Computed values

crystal  space group  theory  result
Cl2F2InNa  P2/c  r2SCAN shifted to the HSE06 gap  n (λ = 589 nm, E at 47° to a) 1.65; refractive index for 589 nm light polarised parallel to the b-axis 1.66; principal index of refraction at λ = 589 nm with vibration direction 30° from c 1.72
AgN3O4  Pbca  r2SCAN + SOC  spin splitting ΔE_VB 0.00 meV; spin-splitting coefficient α_VB 0.00 eV Å; conduction-band spin splitting Δ_c 0.00 meV; linear spin-splitting coefficient of the conduction band 0.00 eV Å